Computed values

DFT-r2SCAN predicts that orthorhombic TiV2Co [Immm, no. 71] has an average interband dielectric loss factor ε″ over the 800–2500 nm band of 39.

DFT-r2SCAN predicts that Sc3CuGa3Ge2 [P-62m] has an average interband dielectric loss factor ε″ over the 800–2500 nm band of 32.

r2SCAN+rVV10 predicts that tetragonal Y4SbTe7 [P-4m2, no. 115] has an average interband dielectric loss factor ε″ over the 800–2500 nm band of 5.4.

DFT-r2SCAN gives hexagonal Mg3Ru3Ga2B [P-62m, no. 189] an average interband dielectric loss factor ε″ over the 800–2500 nm band of 35.

DFT-r2SCAN predicts that TaNb14Ru [P4/mmm] has an average interband dielectric loss factor ε″ over the 800–2500 nm band of 29.

DFT-r2SCAN predicts that Sc2MgPt9 [P4/mmm] has an average interband dielectric loss factor ε″ over the 800–2500 nm band of 27.

DFT-r2SCAN gives hexagonal Mg2PtAl3 [P63/mmc, no. 194] an average interband dielectric loss factor ε″ over the 800–2500 nm band of 36.

DFT-r2SCAN predicts that tetragonal Ti4TaAl3 [P4/mmm, no. 123] has an average interband dielectric loss factor ε″ over the 800–2500 nm band of 48.